r2SCAN+rVV10 run on LaC2IO6 in C2/c finished: magnetic moment per atom = 0.00 Bohr magnetons per atom
DFT-HSE06 run on ScSbS3 in P21/m finished: magnetic moment per atom = 0.00 Bohr magnetons per atom